Calculated properties

- AlTaO4 (C2/m), -2% biaxial strain in the (001) plane: SevenNet-0 (machine-learned potential) energy relative to the unstrained cell 11.14 meV/atom, mean in-plane stress, positive in tension -7.608 GPa
- rhombohedral GaInSe₂ (R3m, rhombohedral), under biaxial strain of -2.4% in the (0001) plane, other dimensions fixed: LDA energy relative to the unstrained cell 10.79 meV/atom, mean in-plane stress, positive in tension -2.958 GPa
- MoZrS₄, freestanding sheet, biaxially strained in plane by +2%: PET-OMat-S (machine-learned potential) energy relative to the unstrained cell 10.23 meV/atom, mean in-plane stress, positive in tension 2.323 N/m
- tetragonal HfCo₂Si₂ (I4/mmm, tetragonal), (001) plane strained biaxially by +2.4%: PBEsol (remark: doubtful) energy relative to the unstrained cell 15.10 meV/atom
- trigonal Bi₂Pb₂Se₅ (P3̄m1, trigonal), (0001) plane strained biaxially by +2%: r2SCAN+rVV10 energy relative to the unstrained cell 5.704 meV/atom, mean in-plane stress, positive in tension 1.569 GPa
- cuprite (cuprous oxide), (110) plane strained biaxially by +2.4%: LDA energy relative to the unstrained cell 0.982 meV/atom, mean in-plane stress, positive in tension 0.621 GPa
- rhombohedral In₃BiO₆ (R3, rhombohedral), under biaxial strain of +2.4% in the (112̄0) plane, other dimensions fixed: PBE energy relative to the unstrained cell 12.87 meV/atom, mean in-plane stress, positive in tension 6.139 GPa
- Hf5GaSn3 (P63/mcm), -1% uniaxial strain along [1-100]: MACE-MPA-0 (machine-learned potential) energy relative to the unstrained cell 1.324 meV/atom, uniaxial stress, positive in tension -2.055 GPa
- Li2SrTa2O7 (I4/mmm), +2.4% biaxial strain in the (001) plane: LDA energy relative to the unstrained cell 15.85 meV/atom, mean in-plane stress, positive in tension 9.180 GPa
- YTaAg3Ga3 (P-4m2), +1% biaxial strain in the (110) plane: PBEsol energy relative to the unstrained cell 1.819 meV/atom, mean in-plane stress, positive in tension 1.625 GPa
- orthorhombic Ta₂HfSi₆ (C222, orthorhombic), (010) plane strained biaxially by +1.6%: PET-OMat-S (machine-learned potential) energy relative to the unstrained cell 9.158 meV/atom, mean in-plane stress, positive in tension 5.884 GPa
- trigonal AlGa₃Sb₄ (P3m1, trigonal), [11̄00], [112̄0] shear strain component = +2.25%: PBE+D3(BJ) energy relative to the unstrained cell 1.413 meV/atom, shear stress 0.675 GPa